GGA-PBEsol gives F3 P3 Pb2 Ti2 (Pmmm, orthorhombic) (ε_biax = -3% in the (001) plane) a V/N of 16.7 Å3/atom.